Computed values

| crystal | space group | case | theory | remark | γ_surf [J m⁻²] |
|---|---|---|---|---|---|
| GdNi₅ | P6/mmm, No. 191 | (21-30) surface plane | DFT-r2SCAN | - | 2.15 |
| CaAl₂Si₆O₁₆ | P1, No. 1 | (010) surface plane | DFT-r2SCAN | - | 0.96 |
| Nd₃Ni₃Bi₄ | I-43d, No. 220 | (411) surface plane, without spin polarization | DFT-r2SCAN | - | 0.98 |
| MnV2O5 | Cmcm | (023) surface | r2SCAN+U | perhaps lowered by a distortion | 0.90 |
| Zr6Ni16Al7 | Fm-3m | (331) surface, no spin | DFT-r2SCAN | - | 2.25 |
| Mg₂CdSeS₂ | Cmc2₁, No. 36 | (110) surface plane | r2SCAN+rVV10 | - | 0.60 |
| Ag₃Al | P4/nmm, No. 129 | (001) surface plane | DFT-r2SCAN | - | 0.99 |
| antiperovskite Ca3BiN | Pm-3m | (110) surface | DFT-r2SCAN | - | 0.99 |
| LiPd | P-6m2, No. 187 | (10-10) surface plane | DFT-r2SCAN | - | 1.21 |
| Pb₈Sn₇IrTe₁₆ | Cm, No. 8 | (20-1) surface plane | r2SCAN+rVV10 | - | 0.34 |
| LaCo₂Ga₅ | Immm, No. 71 | (101) surface plane | DFT-r2SCAN | - | 1.30 |
| LaHgGa | P6₃mc, No. 186 | (20-23) surface plane | DFT-r2SCAN | - | 1.07 |
| LiSb3O4I2 | Amm2 | (100) surface | r2SCAN+rVV10 | - | 0.43 |
| AlB2-type LuB₂ | P6/mmm, No. 191 | (11-21) surface plane | DFT-r2SCAN | - | 2.51 |
| Y₇GaCr₈Te₈O₄₈ | P-1, No. 2 | (11-1) surface plane | r2SCAN+U | may be polar | 1.26 |
| B2 CaCd | Pm-3m | (110) surface | r2SCAN+rVV10 | - | 0.80 |
| NaLi₂Sb | Fm-3m, No. 225 | (111) surface plane | r2SCAN+rVV10 | - | 0.55 |
| cubic pyrochlore Cd₂Nb₂O₇ | - | (210) surface plane | DFT-r2SCAN | - | 1.26 |
| ordered Mg₁.₈₇₅Hg₀.₁₂₅GaPN₄ | P1, No. 1 | (01-1) surface plane | DFT-r2SCAN | - | 1.41 |
| Hf₃N | R-3c, No. 167 | (01-12) surface plane | DFT-r2SCAN | - | 2.21 |
| Pd₄AlSb | Pnma, No. 62 | (100) surface plane | DFT-r2SCAN | - | 1.29 |
| CuMg₂GaS₄ | Pmn2₁, No. 31 | (100) surface plane | DFT-r2SCAN | - | 0.57 |
| SrAu₄Cd₂ | I4/mmm, No. 139 | (312) surface plane | DFT-r2SCAN | - | 0.82 |
| Ho5Tl4 | P63/mcm | (10-11) surface | DFT-PBEsol | - | 1.12 |
| Ba3AlO5 | Pnma | (201) surface | DFT-r2SCAN | - | 0.66 |
| LaPt2Ge2 | P21/c | (100) surface | DFT-r2SCAN | - | 1.31 |
| NbF₄ | I4/mmm, No. 139 | (001) surface plane | r2SCAN+rVV10 | - | 0.23 |
| RbSnTe₂ | I4/mcm, No. 140 | (110) surface plane | DFT-r2SCAN | perhaps lowered by a distortion | 0.17 |
| TiNiSb | F-43m | (110) surface | DFT-r2SCAN | - | 1.13 |
| Sr₄SnAs₄ | P-43n, No. 218 | (111) surface plane | r2SCAN+rVV10 | may be polar | 0.97 |
| La6Ir2Ag | P-31m | (0001) surface | DFT-r2SCAN | - | 0.50 |
| FePd₂ | P-3m1, No. 164 | (01-11) surface plane | DFT-r2SCAN | - | 1.53 |